{"formula": "V₈Pd", "sg": "#139", "xc": "DFT-PBEsol", "average volume per atom [Å³ per atom]": 13.1}